Computed values

- Co3Si2 [P-6m2], neutral vacant Co site (Va_Co) (next to 5 Co and 6 Si), 30-atom supercell: PBEsol density of states N(E) averaged over approximately EF ± 0.4 eV 0.998 states/eV per atom, spin polarization near the Fermi level -25.40 %, net spin magnetic moment per cell 7.179 Bohr magnetons, largest local magnetic moment (spin contribution) 0.680 Bohr magnetons
- IrY8Zn2 [C2/m]: vdW-DF (remark: doubtful: it includes the strain energy of another functional's geometry) formation energy -0.32 eV/atom
- ferroelectric RbH2PO4 [Fdd2], F substituting for O (next to 1 H and 1 P), 1 in 16: r2SCAN+D3(BJ)-ATM substitutional energy 3.35 eV
- TaNb5In2 [I4/mmm]: HISS volume per atom 18.6 Å^3/atom
- ordered ZrNCl0.5I0.5 [Pmm2]: HSE06+D3 length of lattice vector a 3.623 angstrom, lattice parameter b 4.097 angstrom, unit-cell edge length c 9.060 angstrom, ρ_calc 4.604 g cm⁻³, mean nearest-neighbour distance 2.352 angstrom, average distance between Cl and its 2 nearest neighbours 2.635 angstrom
- Co5Pd2 [C2/m], (100) surface, 8.4 Å film: PBEsol electron work function 4.78 eV
- Ga4Rh3 [R-3m], neutral vacant Rh site (Va_Rh) (11-fold site), 28-atom supercell: HSE06 density of states N(E) averaged over approximately EF ± 0.4 eV 0.303 states/eV per atom
- CaMgO8Sc4 [R3m], neutral vacant O site (Va_O) (next to 1 Ca, 1 Mg and 2 Sc), 28-atom supercell: r2SCANh computed largest Eg near the Fermi energy 3.203 eV, computed E_gap (HOMO-LUMO) 1.704 eV
- Ag3Ba2O6Sr [C2/m]: HSEsol density of states N(E) averaged over approximately EF ± 0.4 eV 0.127 states/eV per atom, energy of mixing ΔE_mix (reference states: SrAgO2 and BaAgO2, both in space group P4/mmm) 5.981 meV/atom
- Ca2InNi4Si3 [P-4m2], neutral vacant Si site (Va_Si) (4-fold site), 30-atom supercell: r2SCAN average outward relaxation of the first-neighbor shell around the defect 0.331 angstrom, maximum host-atom displacement 0.352 angstrom
- HfO2 [Pca21], (110) surface, 7.2 Å film: HISS computed electronic band gap 5.95 eV [lab value: bulk HfO2 (monoclinic, P21/c): band gap 5.8 eV]
- La8P3SbTe4 [R-3m], neutral vacant P site (Va_P), 32-atom supercell: r2SCAN average outward relaxation of the first-neighbor shell around the defect 0.096 angstrom, maximum host-atom displacement 0.115 angstrom